DFT results

Pd<sub>3</sub>S<sub>2</sub>(0001) slab (R32), 10.3 Å film by HSE06 hybrid DFT (remark: doubtful: it includes the strain energy of another functional's geometry) → surface energy 0.6 J/m²
ordered Cd<sub>0.25</sub>Zn<sub>0.75</sub>S(1 0 0) slab (Pmn2<sub>1</sub>), 9.6 Å film by MS0 (remark: doubtful: it includes the strain energy of another functional's geometry) → surface energy 0.4 J/m²
AlAu<sub>2</sub>Ti<sub>5</sub>(1 0 0) slab (I4/mmm), 4.0 Å film by EAM (force field) → surface energy 1.2 J/m²
Sc<sub>8</sub>C<sub>2</sub>O(1 1 0) slab (C2/m), 5.6 Å film by DFT (PBEsol) → surface energy 1.5 J/m²
SnGa<sub>2</sub>CdO<sub>6</sub>(0 0 1) slab (C2/c), 11.1 Å film by DFT-LDA (remark: doubtful: it includes the strain energy of another functional's geometry) → surface energy 1.3 J/m²
AuSrP(11-20) slab (P-6m2), 10.6 Å film by r2SCAN+rVV10 (remark: doubtful: it includes the strain energy of another functional's geometry) → surface energy 1.0 J/m²
Au<sub>6</sub>Pd<sub>2</sub>Cr(0 0 1) slab (C2/m), 12.1 Å film by DFT-LDA (remark: not the ground state; doubtful: it includes the strain energy of another functional's geometry) → surface energy 1.8 J/m²
KLiCu2Cl4 (I222), (100) surface, 12.7 Å film by r2SCAN meta-GGA → surface energy 0.4 J/m²